First-principles data

Calculations on Ag2InF5 [Pnma] with DFT-r2SCAN yield an electron effective mass along the b axis of 0.42 m_e, a m_e* along a of 0.42 m_e and an electron mass parallel to the c-axis of 0.44 m_e.

With r²SCAN+U, we obtain for K2UCl5 [Pnma] a m_e* along a of 8.1 m_e, an electron mass parallel to the c-axis of 33 m_e and an electron effective mass along the b axis of 44 m_e.

With r²SCAN+U, we obtain for Mg3Ni3PtO8 [R-3m] an in-plane (ab) electron effective mass of 0.90 m_e and an electron mass parallel to the c-axis of 0.89 m_e.

Calculations on Ra3Zr2S7 [I4/mmm] with r²SCAN+rVV10 yield an in-plane (ab) electron effective mass of 0.20 m_e.

With DFT-r2SCAN, we obtain for RuTa2O7F [Cmmm] a m_e* along a of 3.3 m_e and an electron effective mass along the b axis of 5.9 m_e.

Calculations on LaHo3S6 [P2_1/m] with DFT-r2SCAN yield an electron effective mass along the b axis of 0.44 m_e, a conduction-band effective mass at 18° from the normal to the (001) plane of 0.86 m_e and a conduction-band effective mass at 18° from the a axis of 1.4 m_e.

Calculations on TlCr3O8 [P-3] with r²SCAN+U yield an in-plane (ab) electron effective mass of 2.2 m_e and an electron mass parallel to the c-axis of 6.2 m_e.

With DFT-r2SCAN, we obtain for Mg2PSe [Cm] a conduction-band effective mass along the [101] axis of 0.20 m_e, an electron effective mass along the b axis of 0.30 m_e and a conduction-band effective mass at 22° from the a axis of 0.60 m_e.